Calculated properties

Q: What does BLYP give for the (11-20) surface of LiFeN (P63mc) (4.4 Å film) (remark: doubtful)?
A: The work function is 3.10 eV.